compound  symmetry  case  theory  remark  result
(Gd,Si):HfO2, tetragonal P42/nmc, 6.25% Gd plus 3.12% Si cation-site substitution with compensating vacancies on 1.56% of O sites  -  stress-free, Hf29Gd2SiO63 SQS supercell, one configuration  GGA-PBEsol  not checked against measurements  shortest edge of the pseudocubic cell 5.070 Å; middle edge of the pseudocubic cell 5.070 Å; longest edge of the pseudocubic cell 5.139 Å
HfZrO4  P-1  interstitial Si, an ordered alloy  r²SCAN with HSE06 band edges  a lower state may be missing; an unsure finite-size correction  zero phonon line (hole capture at charge +2) 3.02 eV; relaxation energy (hole capture at charge +2) 1.65 eV; emission width at 300 K (hole capture at charge +2) 0.81 eV
Ta–O bond cleavage in TaO(OH)2-OTaO(OH)2 (a cluster model of Ta2O5) by H2SO4 in aqueous solution  -  extra explicit H2O: 3, etchant: 1 mol/L, preassociated, pathway: metal binds incoming ligand first  ωB97M-V/C-PCM//B3LYP-D4  this method missed its lab check; the metal has fewer neighbors than in many solids, so may react far more easily than its film; the metal may hold too few waters; ωB97M-V's barriers on metals are below measured ones; forms with a further bridge, which can be much lower, were left out  Gibbs energy barrier at 25 °C (largest rise from the reactants or any minimum reached first) 78.4 kJ/mol; log10 of the Eyring rate per bond in s⁻¹ (25 °C, 1 mol/L of preassociated etchant) -0.9
amorphous oxide with a metal composition of In:Ga:Zn = 3:2:1  -  O vacancy holding one H (charge 0; as H on metal; the missing O was bonded to 1 Ga and 3 Zn; nearest metals Zn at 1.7 Å, Ga at 1.8 Å, Zn at 2.0 Å, In at 3.2 Å and Ga at 3.5 Å)  HSE06  not checked against measurements; a learned potential made the glass  energy relative to the mean of the two neighbouring charge states (positive if this form is never stable) 1.57 eV
hydroxylated (-111) surface of monoclinic HfO2 with 2.3 terminal and 2.3 bridging OH groups per nm²  -  C atom (bonded to 3 H and Si; one of 6 alike) of intact adsorbed SiMe3(NHSiMe3), coverage = 0.76/nm2  r²SCAN ΔSCF on r²SCAN+rVV10 geometries  not checked against measurements  core-level C 1s binding-energy shift (relative to C bonded to 3 H and Si in gaseous SiMe3(NHSiMe3)) -0.21 eV; initial-state part of the C 1s shift (relative to C bonded to 3 H and Si in gaseous SiMe3(NHSiMe3)) 0.71 eV; final-state (screening) part of the C 1s shift (relative to C bonded to 3 H and Si in gaseous SiMe3(NHSiMe3)) -0.92 eV
β-Si3N4(0001) with 6.0 NH2 and 6.0 NH per nm²  -  band of the Mo-C stretch of C bonded to Mo and O (the lower in wavenumber of 2 such; one mode per cell) at the reacting site after the step Mo(CO)6 → Mo(CO)5* + CO, 1.5 nm² cell  r²SCAN+rVV10  the product may have lower forms  mean length of the stretching bonds 2.012 Å; Cartesian force constant between the bond's two atoms (along the bond) 7.2 eV/Å²; share of the named motion in the band 72 %
[NiCl2(H2O)4]+ in aqueous media  -  octahedral, S = 1/2  B3LYP-D4/C-PCM with no outer waters  spin-contaminated  O-H bond length of the most positive H 0.972 Å; zero-point energy 265.2 kJ/mol; coordination number of Ni 6
amorphous In-Ga-Zn oxide (In:Ga:Zn = 1:3:2)  -  Ga atom (with a share of the trapped electrons; neighbours O at 1.84, 1.89 and 1.91 Å; nearest metal In at 2.70 Å; 1.37 Å from the defect) at an O vacancy holding one H (charge -1; as H on metal; the missing O was bonded to 3 Ga; nearest metals Ga at 1.4 Å, In at 2.1 Å, Zn at 2.4 Å, Ga at 3.3 Å and Ga at 3.4 Å)  HSE06 on r²SCAN geometries  such values missed their lab check; a learned potential made the glass; metals trap two of the electrons, and in HSE06 such forms are almost never as stable as charge +1  quadrupole coupling C_Q of ⁷¹Ga 15.0 MHz; field-gradient asymmetry η 0.80
pre-reaction complex of the gas-phase reaction HfCl4 + Si(NH2)4 → Hf(NH2)Cl3 + SiCl(NH2)3  -  singlet; second reactant: a molecular model of an amino group; surface modeled: silicon nitride  ωB97X-D3(BJ)  -  Hf-Cl distance (bond that the reaction breaks) 2.43 Å; Hf-Cl Mayer bond order (bond that the reaction breaks) 0.90; Si-N distance (bond that the reaction breaks) 1.77 Å; Si-N Mayer bond order (bond that the reaction breaks) 0.99; Hf-N distance (bond that the reaction forms) 2.36 Å; Hf-N Mayer bond order (bond that the reaction forms) 0.43
parallel-plate capacitor of wurtzite-type AlN(0001) with both Cr(110) plates grounded  -  8 cation layers thick, bcc Cr strained to match the film, abrupt interfaces, single domain  RPBE on r²SCAN+rVV10 geometries  the same calculation in r2SCAN+rVV10 missed its lab check; includes any change in the interface's bonding  change in the electron barrier on polarization switching (pointing away from the electrode minus toward it) -0.77 eV
Ru  P63/mmc  interstitial B at the coherent twin boundary on (10-11)  r²SCAN  not checked against measurements  segregation energy (on the lowest site in the fault, negative if bound) -0.476 eV
non-crystalline InGaZnO4  -  O atom (bonded to 2 In and 2 Ga; 3.09 Å from the defect) at an O vacancy (charge 0; the missing O was bonded to 1 Ga and 3 Zn; nearest metals Ga at 1.5 Å, Zn at 1.5 Å, Zn at 2.6 Å, Zn at 2.7 Å and Ga at 3.6 Å)  r²SCAN  such values missed their lab check; a learned potential made the glass; the sign means little, as η is near 1  quadrupole coupling C_Q of ¹⁷O 1.92 MHz; field-gradient asymmetry η 0.97
Al(C2H5)2F(ads) on Al3Ti(110) with Al termination  -  -  detailed balance with unit sticking on rev-vdW-DF2  this method missed its lab check on binding energies; some starts fell apart, so it may be short-lived  log10 of the desorption rate constant in s⁻¹ (200 °C) 3.8; log10 of the desorption rate constant in s⁻¹ (300 °C) 6.2; log10 of the desorption rate constant in s⁻¹ (400 °C) 7.9
H-covered In0.5Ga0.5P(001)-2×2  -  band of the scissor of PH2 bonded to P (one mode per cell) at the reacting site after the step PH3(g) + H* → PH2* + H2(g) (at a surface P atom; with one H on each dimer), 1.3 nm² cell  rev-vdW-DF2  the product may have lower forms  harmonic wavenumber 1060 cm-1
H2 adsorbed on Sc/Si-terminated ScSi(010) (axes c < a < b)  -  -  detailed balance with unit sticking on rev-vdW-DF2  this method missed its lab check on binding energies  log10 of the desorption rate constant in s⁻¹ (200 °C) 11.9; log10 of the desorption rate constant in s⁻¹ (300 °C) 12.1; log10 of the desorption rate constant in s⁻¹ (400 °C) 12.3
the reaction CH3CH2CH3* → CH3CH2CH2* + H* on Si-terminated C49-TiSi2(021) (axes a < c < b)  -  -  optB88-vdW//rev-vdW-DF2  the same calculation in rev-vdW-DF2 missed its lab check  activation barrier from the adsorbed reactant 1.62 eV; energy of the transition state relative to the gas-phase reactant 1.27 eV